{"formula": "SiO₂(101) (α-cristobalite, 4.9 single silanols/nm²)", "case": "band of the C-C stretch of CH bonded to two C and Hf (the lower in wavenumber of 2 such; 2 modes per cell) at the reacting site after the step O-H* + HfCp2Cl2 → O-Hf(C5H5)2Cl* + HCl, 1.6 nm² cell", "xc": "rev-vdW-DF2", "remark": "the product may have lower forms", "mean length of the stretching bonds [Å]": 1.421}